Calculated properties

| crystal | case | functional | remark | shortest bond from adsorbate C to surface Rh [Å] |
|---|---|---|---|---|
| CH2 on clean Rh(111) | undissociated, 1.01 molecules/nm² | RPBE | at best metastable, as a reacted form is lower in r2SCAN+rVV10 | 2.02 |